[DFT (LDA)] VClBr3 in Pmn21 (remark: doubtful: it includes the strain energy of another functional's geometry): ΔEf = -1.3 eV atom⁻¹